When thermal ALD of Ru on Ru(0001) using RuO4 and (CH3)3CNH2 (doses: 10 Pa for 2 s then 100 Pa for 10 s, with 5 s purges) is calculated with a mean-field microkinetic model on optB88-vdW//rev-vdW-DF2 (worse than guessing on published processes) (remark: this model missed its lab check; no growth of Ru, with solid RuO2 favoured; that may be false, as this functional puts deposition too far uphill), the net growth per cycle (GPC) of Ru at 200 °C is 0.00 atoms/nm², the net growth per cycle (GPC) of Ru at 300 °C is 0.00 atoms/nm² and the net growth per cycle (GPC) of Ru at 400 °C is 0.00 atoms/nm².

We ran a mean-field microkinetic model on RPBE//rev-vdW-DF2 (worse than guessing on published processes) on thermal ALD of RuSi on Ru/Si-terminated CsCl-type RuSi(110) from Ru(EtCp)2, then SiH2I2 (doses: 10 Pa for 2 s then 100 Pa for 10 s, with 5 s purges) (remark: this model missed its lab check; growth from the precursor alone may be false; the model has no sink for the precursor's carbon, so any that stays limits growth; some by-products' volatility is assumed; no growth of RuSi; that may be false, as this functional puts deposition too far uphill) and found that its net growth per cycle (GPC) of Ru at 400 °C is 0.00 atoms/nm² and its net growth per cycle (GPC) of Si at 400 °C is 0.00 atoms/nm².